First-principles data

amorphous indium gallium zinc oxide with an atomic ratio of In:Ga:Zn = 5:1:6, O atom (bonded to 2 In and 1 Zn; 2.93 Å from the defect) at an O vacancy (charge +2; the missing O was bonded to 2 In and 2 Zn; nearest metals Zn at 2.0 Å, Zn at 2.4 Å, In at 2.4 Å, In at 2.7 Å and Zn at 3.0 Å) / HSE06 on r2SCAN geometries (remark: such values missed their lab check; a learned potential made the glass; the sign means little, as η is near 1) / NQCC C_Q for ¹⁷O: -3.67 MHz
indium zinc oxide (amorphous, 1 In per 2 Zn), O atom (bonded to 1 In and 3 Zn at 1.96 to 2.30 Å), undefected host, quenched structure no. 2 / LAK on r2SCAN geometries (remark: such values missed their lab check; a learned potential made the glass) / NQCC C_Q for ¹⁷O: 4.48 MHz
amorphous In-Zn oxide (In:Zn = 5:1), O atom (bonded to 3 In and 1 Zn at 2.07 to 2.28 Å), defect-free, quenched sample 2 / HSE06 on r2SCAN geometries (remark: such values missed their lab check; a learned potential made the glass) / NQCC C_Q for ¹⁷O: 3.59 MHz
underdense amorphous InGaZnO4 of density 4.75 g/cm³, O atom (bonded to 2 In and 2 Zn; 3.93 Å from the defect) at interstitial H (charge +1; as a hydroxyl; nearest metals Zn at 2.5 Å, Ga at 2.6 Å, Zn at 2.6 Å, In at 2.6 Å and In at 2.8 Å) / LAK on r2SCAN geometries (remark: such values missed their lab check; a learned potential made the glass) / NQCC C_Q for ¹⁷O: 2.81 MHz
indium gallium oxide (amorphous, 1 In per 1 Ga), O atom (bonded to 3 In and 1 Ga; to 2 In and 1 Ga without the defect; 3.32 Å from the defect) at interstitial H (charge +1; as a hydroxyl; nearest metals In at 2.7 Å, In at 2.7 Å, Ga at 2.8 Å, In at 2.8 Å and In at 2.9 Å) / r2SCAN (remark: such values missed their lab check; a learned potential made the glass; includes a lasting rearrangement of the glass) / NQCC C_Q for ¹⁷O: -1.99 MHz / ηQ: 0.54
gallium zinc oxide (amorphous, 5 Ga per 1 Zn), O atom (bonded to 3 Ga at 1.84 to 1.89 Å), undefected host, quenched structure no. 2 / LAK on r2SCAN geometries (remark: such values missed their lab check; a learned potential made the glass) / NQCC C_Q for ¹⁷O: 6.01 MHz
glassy Ga2O3, O atom (bonded to 3 Ga at 1.82 to 1.98 Å) (the higher in coupling of 2 such), undefected host, quenched structure no. 4 / r2SCAN (remark: such values missed their lab check; a learned potential made the glass) / NQCC C_Q for ¹⁷O: 5.46 MHz / ηQ: 0.79
amorphous indium gallium zinc oxide with an atomic ratio of In:Ga:Zn = 4:2:3, O atom (bonded to 3 In and 1 Ga; 3.19 Å from the defect) at an O vacancy (charge 0; the missing O was bonded to 2 In and 1 Ga; nearest metals Ga at 1.4 Å, In at 1.8 Å, In at 2.3 Å, Zn at 2.7 Å and Zn at 3.4 Å) / r2SCAN (remark: such values missed their lab check; a learned potential made the glass) / NQCC C_Q for ¹⁷O: -2.69 MHz / ηQ: 0.29
amorphous In-Ga-Zn oxide (In:Ga:Zn = 3:1:1), O atom (bonded to 3 In and 1 Ga; 3.17 Å from the defect) at an O vacancy holding one H (charge +1; as H on metal; the missing O was bonded to 2 In and 1 Zn; nearest metals In at 1.8 Å, Zn at 1.9 Å, In at 2.1 Å, In at 3.3 Å and Zn at 3.4 Å) / r2SCAN (remark: such values missed their lab check; a learned potential made the glass; includes a lasting rearrangement of the glass; the sign means little, as η is near 1) / NQCC C_Q for ¹⁷O: -0.83 MHz / ηQ: 1
amorphous In-Ga-Zn oxide (In:Ga:Zn = 2:1:2), O atom (bonded to 2 In and 2 Zn; 2.86 Å from the defect) at interstitial H (charge +1; as a hydroxyl; nearest metals In at 2.5 Å, Ga at 2.7 Å, In at 2.7 Å, In at 2.9 Å and Ga at 2.9 Å) / LAK on r2SCAN geometries (remark: such values missed their lab check; a learned potential made the glass) / NQCC C_Q for ¹⁷O: -2.45 MHz
amorphous In2O3, O atom (bonded to 4 In; 3.69 Å from the defect) at interstitial H (charge +1; as a hydroxyl; nearest metals In at 2.6 Å, In at 2.6 Å, In at 2.8 Å, In at 2.8 Å and In at 3.5 Å) / LAK on r2SCAN geometries (remark: such values missed their lab check; a learned potential made the glass) / NQCC C_Q for ¹⁷O: 3.20 MHz
amorphous In-Ga-Zn oxide (In:Ga:Zn = 2:2:1), O atom (bonded to 1 In, 1 Ga and 1 Zn at 1.84 to 2.14 Å), defect-free, quenched sample 2 / LAK on r2SCAN geometries (remark: such values missed their lab check; a learned potential made the glass) / NQCC C_Q for ¹⁷O: 4.34 MHz
amorphous indium gallium zinc oxide with an atomic ratio of In:Ga:Zn = 2:1:1, O atom (bonded to 3 In and 1 Ga; 3.30 Å from the defect) at interstitial H (charge -1; as a hydroxyl; nearest metals Ga at 2.5 Å, Ga at 2.6 Å, In at 2.7 Å, In at 2.7 Å and In at 2.8 Å) / HSE06 on r2SCAN geometries (remark: such values missed their lab check; a learned potential made the glass; metals trap two of the electrons, and in HSE06 such forms are almost never as stable as charge +1; includes a lasting rearrangement of the glass) / NQCC C_Q for ¹⁷O: -3.40 MHz
amorphous indium gallium zinc oxide with an atomic ratio of In:Ga:Zn = 1:1:4, O atom (bonded to 1 In and 3 Zn at 1.97 to 2.42 Å), undefected host, quenched structure no. 1 / r2SCAN (remark: such values missed their lab check; a learned potential made the glass) / NQCC C_Q for ¹⁷O: -2.68 MHz / ηQ: 0.71
amorphous In-Ga oxide (In:Ga = 3:1), O atom (bonded to 2 In and 1 Ga; 3.97 Å from the defect) at an O vacancy (charge 0; the missing O was bonded to 3 In; nearest metals In at 1.7 Å, In at 2.0 Å, In at 2.1 Å, In at 3.7 Å and In at 3.7 Å) / r2SCAN (remark: such values missed their lab check; a learned potential made the glass; the structure isn't a minimum in HSE06; it may ionize in a larger cell) / NQCC C_Q for ¹⁷O: 5.90 MHz / ηQ: 0.16
indium zinc oxide (amorphous, 1 In per 1 Zn), O atom (bonded to 1 In and 2 Zn; 3.95 Å from the defect) at interstitial H (charge -1; as a hydroxyl; nearest metals Zn at 2.7 Å, In at 2.7 Å, In at 2.8 Å, Zn at 2.8 Å and In at 3.0 Å) / r2SCAN (remark: such values missed their lab check; a learned potential made the glass; it may ionize in a larger cell; metals trap two of the electrons, and in HSE06 such forms are almost never as stable as charge +1; includes a lasting rearrangement of the glass) / NQCC C_Q for ¹⁷O: 3.35 MHz / ηQ: 0.71
gallium zinc oxide (amorphous, 2 Ga per 1 Zn), O atom (bonded to 3 Ga; 3.05 Å from the defect) at an O vacancy (charge 0; the missing O was bonded to 2 Ga and 1 Zn; nearest metals Ga at 1.5 Å, Ga at 1.7 Å, Zn at 2.2 Å, Ga at 3.2 Å and Ga at 3.3 Å) / HSE06 on r2SCAN geometries (remark: such values missed their lab check; a learned potential made the glass) / NQCC C_Q for ¹⁷O: 5.45 MHz
amorphous indium gallium zinc oxide with an atomic ratio of In:Ga:Zn = 3:1:2, O atom (bonded to 2 Ga and 2 Zn; 3.07 Å from the defect) at interstitial H (charge -1; as H on metal; nearest metals Zn at 1.7 Å, Zn at 1.7 Å, In at 3.0 Å, In at 3.2 Å and Ga at 3.3 Å) / HSE06 on r2SCAN geometries (remark: such values missed their lab check; a learned potential made the glass; the structure isn't a minimum in HSE06; usually not the lowest form at this charge; includes a lasting rearrangement of the glass; the sign means little, as η is near 1) / NQCC C_Q for ¹⁷O: -2.19 MHz
gallium zinc oxide (amorphous, 1 Ga per 2 Zn), O atom (bonded to 1 Ga and 2 Zn; 2.81 Å from the defect) at interstitial H (charge -1; as H on metal; nearest metals Zn at 1.7 Å, Zn at 1.7 Å, Zn at 2.6 Å, Ga at 2.6 Å and Zn at 3.4 Å) / HSE06 on r2SCAN geometries (remark: such values missed their lab check; a learned potential made the glass; usually not the lowest form at this charge; the sign means little, as η is near 1) / NQCC C_Q for ¹⁷O: -3.50 MHz
amorphous indium gallium zinc oxide with an atomic ratio of In:Ga:Zn = 2:3:1, O atom (bonded to 1 In and 2 Ga at 1.83 to 2.16 Å), undefected host, quenched structure no. 1 / r2SCAN (remark: such values missed their lab check; a learned potential made the glass; the sign means little, as η is near 1) / NQCC C_Q for ¹⁷O: 3.70 MHz / ηQ: 0.93
indium gallium oxide (amorphous, 1 In per 2 Ga), O atom (bonded to 1 In and 2 Ga; 3.27 Å from the defect) at interstitial H (charge -1; as H on metal; nearest metals Ga at 1.5 Å, Ga at 2.2 Å, Ga at 2.8 Å, Ga at 3.1 Å and Ga at 3.7 Å) / r2SCAN (remark: such values missed their lab check; a learned potential made the glass; usually not the lowest form at this charge; includes a lasting rearrangement of the glass) / NQCC C_Q for ¹⁷O: -5.57 MHz / ηQ: 0.73
gallium zinc oxide (amorphous, 1 Ga per 1 Zn), O atom (bonded to 1 Ga and 2 Zn; 2.97 Å from the defect) (the higher in coupling of 2 such) at an O vacancy holding one H (charge +1; as H on metal; the missing O was bonded to 2 Ga and 2 Zn; nearest metals Zn at 1.8 Å, Zn at 2.0 Å, Ga at 2.5 Å, Zn at 3.0 Å and Ga at 3.0 Å) / LAK on r2SCAN geometries (remark: such values missed their lab check; a learned potential made the glass) / NQCC C_Q for ¹⁷O: 5.21 MHz
amorphous indium gallium zinc oxide with an atomic ratio of In:Ga:Zn = 4:1:1, O atom (bonded to 3 In and 1 Zn at 2.14 to 2.19 Å) (the higher in coupling of 2 such), undefected host, quenched structure no. 2 / LAK on r2SCAN geometries (remark: such values missed their lab check; a learned potential made the glass) / NQCC C_Q for ¹⁷O: 3.18 MHz
amorphous indium gallium zinc oxide with an atomic ratio of In:Ga:Zn = 10:1:1, O atom (bonded to 4 In; 2.80 Å from the defect) at an O vacancy holding one H (charge -1; as H on metal; the missing O was bonded to 4 In; nearest metals In at 2.2 Å, In at 2.2 Å, In at 2.2 Å, In at 2.3 Å and In at 3.6 Å) / LAK on r2SCAN geometries (remark: such values missed their lab check; a learned potential made the glass; it may ionize in a larger cell; metals trap two of the electrons, and in HSE06 such forms are almost never as stable as charge +1) / NQCC C_Q for ¹⁷O: 1.57 MHz